crystal, space group, system, theory, remark, result
AsGa2In3P4, R3m, uniaxial strain ε = +1.5% along [0001], DFT-PBE, -, elastic strain energy 1.888 meV per atom; uniaxial tensile stress (negative in compression) 1.683 GPa
C5HfNb2Ta2, Imm2, (001) in-plane biaxial strain of +1%, PET-OMAD-S (machine-learned potential), -, elastic strain energy 3.522 meV per atom; average in-plane stress (tensile positive) 4.997 GPa
lead titanate, Amm2, (100) in-plane biaxial strain of -2%, MACE-MPA-0 (machine-learned potential), -, elastic strain energy 4.240 meV per atom; average in-plane stress (tensile positive) -2.825 GPa
GeSi4, R3m, "+2% [0001] uniaxial strain, lateral dimensions fixed", Tersoff (force field), -, elastic strain energy 4.614 meV per atom; uniaxial tensile stress (negative in compression) 3.559 GPa
B1 scandium arsenide, -, (001) in-plane biaxial strain of +1%, PET-OMat-S (machine-learned potential), -, elastic strain energy 2.575 meV per atom; average in-plane stress (tensile positive) 1.954 GPa
AgF4Li, P2_1/c, uniaxial strain ε = +3% along [100], PET-MAD-S 1.6+D3(BJ) (machine-learned potential), -, elastic strain energy 2.573 meV per atom; uniaxial tensile stress (negative in compression) 1.880 GPa
CaH4Mg, P2_1/m, (010) in-plane biaxial strain of -1.5%, DFT (LDA), doubtful: it relaxed to a cell whose proportions differ from the given one's by over 8%, elastic strain energy 1.421 meV per atom; average in-plane stress (tensile positive) -1.582 GPa
HfO6Sr2Ti, Pmm2, (001) in-plane biaxial strain of +1.5%, DFT-PBEsol, -, elastic strain energy 6.032 meV per atom; average in-plane stress (tensile positive) 5.169 GPa
FeLaSi, P4/nmm, uniaxial strain ε = -1.5% along [001], SevenNet-0 (machine-learned potential), -, elastic strain energy 0.633 meV per atom; uniaxial tensile stress (negative in compression) -0.688 GPa
C2GeSi3, Pmm2, (010) in-plane biaxial strain of +0.8%, PET-OMat-S (machine-learned potential), -, elastic strain energy 0.846 meV per atom; average in-plane stress (tensile positive) 1.849 GPa
copper gallium sulfide, P3m1, (10-10) in-plane biaxial strain of -1%, PET-OMAD-S (machine-learned potential), -, elastic strain energy 1.293 meV per atom; average in-plane stress (tensile positive) -1.168 GPa
Ge5Si3Sn2, R3m, uniaxial strain ε = +1.5% along [0001], DFT-PBE, -, elastic strain energy 2.081 meV per atom; uniaxial tensile stress (negative in compression) 1.703 GPa
CoNi4Si10, I4/mmm, (001) in-plane biaxial strain of +2%, PET-OMat-S (machine-learned potential), -, elastic strain energy 4.801 meV per atom; average in-plane stress (tensile positive) 2.971 GPa
AlLa2O6Sc, I4/m, uniaxial strain ε = -1% along [100], MACE-MPA-0 (machine-learned potential), -, elastic strain energy 0.868 meV per atom; uniaxial tensile stress (negative in compression) -2.284 GPa
HgSeTeZn, Pmm2, (001) in-plane biaxial strain of +3%, PET-MAD-S 1.6+D3(BJ) (machine-learned potential), -, elastic strain energy 7.706 meV per atom; average in-plane stress (tensile positive) 1.462 GPa
Cd2SeTe, R-3m, (0001) in-plane biaxial strain of -2.4%, PET-MAD-S 1.6 (machine-learned potential), -, elastic strain energy 8.997 meV per atom; average in-plane stress (tensile positive) -2.387 GPa
Cu7MnSb4, Amm2, uniaxial strain ε = -2% along [001], PET-OMat-S (machine-learned potential), -, elastic strain energy 2.290 meV per atom; uniaxial tensile stress (negative in compression) -2.170 GPa
Ge2HfO8Zr, I-4, (100) in-plane biaxial strain of +1%, DFT-PBE, -, elastic strain energy 2.303 meV per atom; average in-plane stress (tensile positive) 3.508 GPa
H2KNaS2, Pm, (001) in-plane biaxial strain of -1%, DFT-r2SCAN, -, elastic strain energy 0.477 meV per atom; average in-plane stress (tensile positive) -0.395 GPa
AgMgP, Pnma, (001) in-plane biaxial strain of +1.5%, DFT-PBE, -, elastic strain energy 2.169 meV per atom; average in-plane stress (tensile positive) 1.293 GPa
hexagonal barium titanate, P6_3/mmc, applied [0001]–[1-100] shear of +6.75%, rigid-ion Morse (force field), -, elastic strain energy 12.12 meV per atom; shear stress τ 4.322 GPa
Ag3Cu3Sn2, Amm2, -2% biaxial strain in the (010) plane, PET-OMat-S (machine-learned potential), -, elastic strain energy 3.768 meV per atom; average in-plane stress (tensile positive) -1.605 GPa
Br2Cd3Cl2F2, Fmmm, uniaxial strain ε = +1% along [001], DFT (LDA), -, elastic strain energy 0.440 meV per atom; uniaxial tensile stress (negative in compression) 0.511 GPa
W3MoO12, P4, -0.75% biaxial strain in the (001) plane, DFT-PBE, -, elastic strain energy 0.633 meV per atom; average in-plane stress (tensile positive) -0.915 GPa